Simulation summary

We ran SevenNet-l3i5 (machine-learned potential) on HfZr₂Pt₂NiAl₃ in Amm2 and found that its volume is 17.3 Å³ per atom.
When a neutral Zr vacancy (site 1 of 3) in HfZr₃Sb₂P₂ in P3m1 (periodic cell with 32 atoms) is calculated with DFT (PBEsol), the density of states within about 0.4 eV of the Fermi level is 0.473 states/eV per atom.
When the (11-20) surface of YAuSi in P-6m2 (6.4 Å film) is calculated with DFT (r2SCAN), the mean distance to the nearest neighbour is 2.640 Å, the distance between the film's outermost nuclei is 4.651 Å and the shortest distance between two atoms is 2.450 Å.
When neutral Nb on the Sn site in TiNbSn₄ in I4/mcm (periodic cell with 24 atoms) is calculated with DFT (r2SCAN), the density of states within about 0.4 eV of the Fermi level is 0.560 states/eV per atom.
We ran DFT (r2SCAN) on YTi₂Al₄ in I4/mmm and found that its density of states within about 0.4 eV of the Fermi level is 0.858 states/eV per atom.
We ran hybrid DFT (HSE06) on the (11-20) surface of RuIr in P-6m2 (4.1 Å film) (remark: doubtful: it includes the strain energy of another functional's geometry) and found that its surface energy is 3.35 J/m².
When the (311) surface of CaF2 in Fm-3m (8.2 Å film) is calculated with DFT-LDA, the electron affinity is 1.79 eV.
When Ni substituting for Al in LiCd2AlSe4 in I-4 (1 in 5) is calculated with sX-LDA (remark: doubtful: the run may have ended in a false, metastable or unconverged electronic or spin state), the computed widest gap near the Fermi level is 1.845 eV, the computed gap between filled and empty levels is 0.228 eV and the largest spin moment on one atom is 1.806 μB.